- orthorhombic Sc2PbZrO6 (Pmn21, orthorhombic): PBE0 calculated largest energy gap near the Fermi level 4.995 eV, calculated energy separation between the highest filled and lowest empty states 4.995 eV
- paramelaconite (Cu4O3), point defect Li_Cu (4-fold site), 1/16 substitution: PET-OMat-S (machine-learned potential) substitutional energy -2.28 eV
- trigonal Y2SSeH2 (P-3m1, trigonal): WC average electron effective mass 0.28 m_0
- hexagonal HfZr2 (10-10) (P6/mmm, hexagonal), film thickness 17.1 Å: HSE06 near-Fermi-level density of states (DOS, window half-width ≈ 0.2 eV) 0.653 states/eV per atom
- tetragonal RbO8 (P4/mmm, tetragonal), point defect O_i^{0}, 36-site supercell: HSE06+D3(BJ) near-Fermi-level density of states (DOS, window half-width ≈ 0.4 eV) 0.392 states/eV per atom
- NaAg2AlF6 (R-3), Sr substituting for Na, 1 in 4: LDA (remark: doubtful: it includes the strain energy of another functional's geometry) substitutional energy -1.88 eV
- KCr3S5 (C2/m): PBEsol (remark: not the ground state) highest spin magnetic moment among all atomic sites 2.783 μ_B
- CaAuSb (P63mc), (10-10) surface, 12.1 Å film: r²SCAN valence band maximum below the vacuum level 4.08 eV
- monoclinic Ca2SiO4 (dicalcium silicate) (C2/c, monoclinic), (0 0 1) surface, film thickness 14.9 Å: r²SCAN E_surf 0.80 J/m^2
- cubic TaRuCoZn (F-43m, cubic): r²SCAN unit-cell parameter a 6.010 Å
- monoclinic Cd3HgS3Se (Cm, monoclinic), point defect Au_Hg, 1/4 substitution: r²SCAN (remark: doubtful: the moment doesn't fit the electron count, so bands are partly filled on this k-mesh) total spin moment m_s of the cell 0.773 μ_B, highest spin magnetic moment among all atomic sites 0.191 μ_B
- orthorhombic Ba3SnCl2 (0 0 1) (Immm, orthorhombic), film thickness 13.7 Å: r²SCAN mean nearest-neighbor separation 3.293 Å, separation of the film's two opposite outermost atomic planes 11.32 Å, smallest interatomic separation 3.208 Å
- tetragonal Ti4Ru5Ga (P4/mmm, tetragonal): PBEsol mean atomic volume 14.0 Å³ per atom
- orthorhombic SrZnGa (Imm2, orthorhombic), point defect v_Sr^{0} (16-fold site), 24-site supercell: HSE06 near-Fermi-level density of states (DOS, window half-width ≈ 0.4 eV) 0.320 states/eV per atom
- Cd3Hg2Se5 (Cm), Sb substituting for Se (site 3 of 5), 1 in 15: HSE06 (remark: doubtful: it includes the strain energy of another functional's geometry) substitutional energy 2.46 eV
- Heusler MnCo2Sn, point defect Fe_Co, 1/16 substitution: PBEsol+DMFT largest long-lived d-shell local moment in the paramagnetic state 3.515 μ_B, instantaneous d-shell moment (maximum over sites) 3.672 μ_B
- monoclinic CsAgTeS3 (P21/c, monoclinic), point defect Se_S (site 3 of 3), 1/12 substitution: r²SCAN substitutional energy 0.10 eV
- cubic FrK2As (1 1 0) (Fm-3m, cubic), film thickness 5.9 Å: HISS valence band maximum below the vacuum level 2.02 eV
- B3N2As (P3m1), neutral N interstitial, 48-atom cell, from the pure elements: HSE06 (remark: doubtful: it includes the strain energy of another functional's geometry) E_form 2.05 eV
- cubic MgFe2 (Fd-3m, cubic): PBEsol+DMFT largest long-lived d-shell local moment in the paramagnetic state 1.746 μ_B, instantaneous d-shell moment (maximum over sites) 2.320 μ_B
- rhombohedral Ca4Au2Ge (10-11) (R-3m, rhombohedral), film thickness 8.6 Å: r²SCAN work function 2.63 eV
- rhombohedral NiGaF6 (10-10) (R-3, rhombohedral), film thickness 7.1 Å: r²SCAN valence band maximum below the vacuum level 9.51 eV
- monoclinic Y3Sc3In2N8 (P2/m, monoclinic), point defect C_N (next to 1 In, 2 Sc and 3 Y), 1/16 substitution: PET-OMat-S (machine-learned potential) substitutional energy 3.41 eV
- tetragonal ScGeO (1 0 0) (P4/nmm, tetragonal), film thickness 5.5 Å: WC (remark: doubtful: it includes the strain energy of another functional's geometry) E_surf 1.19 J/m^2
- Rh6CoPt2 (C2/m): r²SCAN formation enthalpy -0.03 eV per atom
- rhombohedral ZnTe (zinc telluride) (R-3m, rhombohedral), nanosheet, layer count 2: LDA average electron effective mass 0.10 m_0
- TlSe-type InGaTe2 (I4/mcm), (100) surface, 12.4 Å film: HSE06 (remark: doubtful: it includes the strain energy of another functional's geometry) E_surf 0.13 J/m^2
- orthorhombic AuCuAl (Ama2, orthorhombic), point defect Pd_Au, 1/12 substitution: optPBE-vdW (remark: doubtful: it includes the strain energy of another functional's geometry) substitutional energy -0.70 eV
- tetragonal La2Fe2In (P4/mbm, tetragonal), point defect Sn_In, 1/6 substitution: PET-OMat-S (machine-learned potential) substitutional energy -0.54 eV
- cubic LuNi4Cd (F-43m, cubic): PBEsol+DMFT largest long-lived d-shell local moment in the paramagnetic state 0.119 μ_B, instantaneous d-shell moment (maximum over sites) 0.999 μ_B, mass enhancement m*/m 1.603
- ZrNiAl-type GdPdAl: HSE06 near-Fermi-level density of states (DOS, window half-width ≈ 0.2 eV) 0.492 states/eV per atom, spin polarization P close to the Fermi level 9.29 %, highest spin magnetic moment among all atomic sites 7.176 μ_B
- monoclinic TaTe3 (P21/m, monoclinic), nanosheet, layer number N = 1: r²SCAN+D3(BJ)-ATM+SOC work function 4.45 eV